## CrWV3 in C2/m, (110) surface, film 8.7 angstroms in thickness
HISS results
density of states within about 0.2 eV of the Fermi energy: 0.603 states/eV per atom

## Zr2BN in Cmcm
DFT-HSE06 results
density of states within about 0.2 eV of the Fermi energy: 0.246 states/eV per atom

## RuHf2Si2 in P4/mbm, (100) surface, film 12.5 angstroms in thickness
DFT-PBEsol results
density of states within about 0.2 eV of the Fermi energy: 0.570 states/eV per atom

## In2Pd2Sc in P-3m1, (0001) surface, film 10.9 angstroms in thickness
DFT-HSE06 results
density of states within about 0.2 eV of the Fermi energy: 0.240 states/eV per atom

## RuZr5 in C2/m
TM results
density of states within about 0.2 eV of the Fermi energy: 1.219 states/eV per atom

## W3V2Ta in P4/mmm, (110) surface, film 8.8 angstroms in thickness
DFT-r2SCAN results
density of states within about 0.2 eV of the Fermi energy: 0.851 states/eV per atom

## PdPt2LaSi2 in P-3m1, (11-20) surface, film 10.5 angstroms in thickness
HSEsol results
density of states within about 0.2 eV of the Fermi energy: 0.342 states/eV per atom

## Zn3Cu2 in Fdd2
DFT-r2SCAN results
density of states within about 0.2 eV of the Fermi energy: 0.216 states/eV per atom

## Nb5Ta3 in P4/mmm
DFT-PBEsol results
density of states within about 0.2 eV of the Fermi energy: 1.411 states/eV per atom
Hill-averaged shear modulus G_H: 47.75 GPa
VRH-averaged elastic modulus E: 132.3 GPa
elastic tensor component C11: 274.4 GPa
elastic tensor component C12: 150.3 GPa
elastic tensor component C13: 149.6 GPa

## MoZrHf in I4mm, (100) surface, film 8.4 angstroms in thickness
HSEsol results
density of states within about 0.2 eV of the Fermi energy: 0.883 states/eV per atom

## Sr2Ga2Ge in C2/m, (001) surface, 10.5 Å film
DFT-PBEsol results
density of states within about 0.2 eV of the Fermi energy: 0.459 states/eV per atom

## NiPdCa3 in P2_1/m, (010) surface, film 4.2 angstroms in thickness
DFT-PBEsol results
density of states within about 0.2 eV of the Fermi energy: 0.596 states/eV per atom

## cerium fluorosulfide in P4/nmm
MS-PBEl results
density of states within about 0.2 eV of the Fermi energy: 1.543 states/eV per atom
spin polarization near E_F: 98.07 %
max. atomic spin moment m_s: 0.891 Bohr magnetons

## Sn4Ni3Pt2 in P3m1, (11-20) surface, film 4.2 angstroms in thickness
DFT-PBEsol results
density of states within about 0.2 eV of the Fermi energy: 0.700 states/eV per atom

## MgPt5Zn4 in P4/mmm, (110) surface, 8.1 Å film
WC results
density of states within about 0.2 eV of the Fermi energy: 0.363 states/eV per atom

## CuRbTe3 in C2/c, (001) surface, film 15.4 angstroms in thickness
DFT-PBEsol results
density of states within about 0.2 eV of the Fermi energy: 0.386 states/eV per atom